Computed values

r²SCAN+U run on CuMn2O5 (space group C2/c) finished: mean Bader basin volume (Cu) = 9.6 Å³, mean Bader basin volume (Mn) = 6.8 Å³, mean Bader basin volume (O) = 10.8 Å³
r2SCAN run on SrRh6SiAs3 (space group P-6m2) finished: wavelength (dip in reflectance) = 570 nm, reflectance (dip in reflectance) = 50 %
r2SCAN run on Ca6N3H2I (space group P-3m1) finished: formation energy = -1.07 eV per atom
r²SCAN+rVV10 run on Ba3Mg2Sb4 (space group C2/m), 121Sb Mössbauer resonance finished: mean isomer shift against InSb = 0.88 mm/s
r2SCAN run on La2NiIrGa (space group P4/nmm) finished: nearest neighbours (Ni–Ga) = 2.40 Å, nearest neighbours (La–Ir) = 2.73 Å
r2SCAN run on GdPt2InSi (space group P4/nmm), 155Gd Mössbauer resonance finished: isomer shift against a source in SmPd3 (Gd) = 0.55 mm/s, quadrupole coupling (Gd) = 4.55 mm/s, field gradient Vzz (Gd) = 10.3 ×10²¹ V/m², field gradient's asymmetry (Gd) = 0.01
r²SCAN+rVV10 run on C16H18ClNO (space group P-1) finished: mean Bader charge (C) = 0.12 e, mean Bader charge (H) = 0.05 e, mean Bader charge (O) = -1.26 e, mean Bader charge (N) = -1.26 e, mean Bader charge (Cl) = -0.25 e
r²SCAN+rVV10 run on C18H20N2NiO4 (space group P-1) finished: elastic constant (C45) = 0.2 GPa, elastic constant (C46) = -1.3 GPa, elastic constant (C56) = -0.1 GPa
r²SCAN+rVV10 run on C12H12N2O3S (space group P-1) finished: elastic constant (C45) = 0.2 GPa, elastic constant (C46) = 0.7 GPa, elastic constant (C56) = -2.9 GPa
r²SCAN+U run on Ca2TiVO6 (space group C2/m) finished: computed band gap = 0.73 eV
r2SCAN run on RhPdZn2 (space group P4/mmm) finished: field gradient Vzz (Zn) = 1.95 ×10²¹ V/m², field gradient's asymmetry (Zn) = 0.78, quadrupole coupling size (Zn) = 5.76 MHz, highest NQR line (Zn) = 1.58 MHz
r²SCAN+rVV10 run on Cs4AuI2Br (space group P2/m) finished: volume = 51.2 Å³ per atom
r2SCAN run on InGa2 (space group Cmmm) finished: absorption of a small sphere in water (400 to 700 nm) = 2.7 μm²/μm³, absorption of a small sphere in water (700 to 1350 nm) = 0.84 μm²/μm³
r2SCAN run on BiHfGe2O8 (space group I-4m2) finished: absorption of a small sphere in water (400 to 700 nm) = 8.2 μm²/μm³, absorption of a small sphere in water (700 to 1350 nm) = 14 μm²/μm³
r²SCAN shifted to the HSE06 gap run on rutile TiO2 finished: refractive index at 589 nm (across c) = 2.50, refractive index at 589 nm (along c) = 2.70 [experiment: refractive index 2.616 (rutile, at 589.3 nm, in the basal plane, 293 K), refractive index 2.71 (rutile, at 1529.6 nm, along c)]
r2SCAN run on Hf2NiPd3Al2 (space group P3m1) finished: computed band gap = 0.00 eV
r2SCAN run on Cs2TlGa3F12 (space group R-3m) finished: field gradient Vzz (Cs) = -5.28 ×10²¹ V/m², field gradient's asymmetry (Cs) = 0.00, quadrupole coupling size (Cs) = 0.438 MHz, highest NQR line (Cs) = 0.094 MHz, field gradient Vzz (Tl) = 4.03 ×10²¹ V/m², field gradient's asymmetry (Tl) = 0.00
r2SCAN run on ScNiGe2 (space group R-3m) finished: mean Bader charge (Sc) = 1.53 e, mean Bader charge (Ni) = -0.39 e, mean Bader charge (Ge) = -0.57 e
r2SCAN run on FePS (space group P2_1/c) finished: mean Bader basin volume (Fe) = 9.2 Å³, mean Bader basin volume (P) = 14.4 Å³, mean Bader basin volume (S) = 15.3 Å³
r²SCAN shifted to the HSE06 gap run on CsHIF7 (space group P-1) finished: refractive index at 589 nm (at 58° from c) = 1.53, refractive index at 589 nm (at 34° from a) = 1.57, refractive index at 589 nm (at 21° from b) = 1.60
r2SCAN run on YAg2In (space group P6_3/mmc) finished: colour CIELAB (L*) = 74, colour CIELAB (a*) = -3, colour CIELAB (b*) = 1, colour CIELAB (C*) = 3
r²SCAN+rVV10 run on Nd2Te5 (space group Cmcm) finished: electrons per atom (filled shells, Nd 5d) = 2.1, electrons per atom (filled shells, Te 5s) = 1.8, band centre from the Fermi level (filled shells, Te 5s) = -11.25 eV, electrons per atom (filled shells, Te 5p) = 4.3, band centre from the Fermi level (filled shells, Te 5p) = -2.88 eV
r2SCAN run on CaV2O6 (space group P-31m) finished: electron density of states mass = 11 m_e, effective density of conduction states at 300 K = 8.9e+20 per cm³, distance to the next conduction band = 0.37 eV, hole mass = 2.1 m_e, hole density of states mass = 5.9 m_e, effective density of valence states at 300 K = 3.6e+20 per cm³
r²SCAN+U run on Na2UF6 (space group P-3) finished: net magnetic moment = 0.00 μB per atom
r²SCAN shifted to the HSE06 gap run on La2MoO4(SeO3)2 (space group P-1) finished: refractive index at long wavelengths = 1.96, electronic permittivity = 3.85, refractive index at 589 nm = 2.00, birefringence at long wavelengths = 0.052, birefringence at 589 nm = 0.054, Abbe number = 33
r2SCAN run on Ta3PtN (space group Cmcm) finished: states at the Fermi level per eV per atom of its element (Ta 5d) = 0.69, states at the Fermi level per eV per atom of its element (Pt 5d) = 0.36, states at the Fermi level per eV per atom of its element (N 2p) = 0.051
r2SCAN run on CaSn(AsO4)2 (space group C2/m) finished: energy above hull = 36 meV/atom, cohesive energy = 4.70 eV/atom, density = 4.46 g/cm³, formation energy with spin-orbit coupling = -1.879 eV/atom
r2SCAN run on RhPd14Cu (space group Amm2) finished: plasma frequency = 4.80 eV, rms Fermi velocity = 3.53 ×10⁵ m/s, resistivity times mean free path = 9.89 ×10⁻¹⁶ Ω m², lowest plasma frequency = 4.20 eV, highest plasma frequency = 5.12 eV, resistivity times mean free path along best axis = 8.37 ×10⁻¹⁶ Ω m²
r²SCAN+rVV10 run on Ba2Sn2Sb3 (space group C2/m) finished: computed band gap = 0.00 eV
r2SCAN run on CsNa2LiF4 (space group Cmcm) finished: mean electron effective mass = 0.55 electron masses
r2SCAN run on Sc2CoSn2 (space group Ibam) finished: mean Bader charge (Sc) = 1.47 e, mean Bader charge (Co) = -0.94 e, mean Bader charge (Sn) = -1.00 e
r2SCAN run on Fe7B3 (space group P6_3mc) finished: states at the Fermi level per eV per atom of its element (Fe 3d) = 0.39, states at the Fermi level per eV per atom of its element (B 2p) = 0.15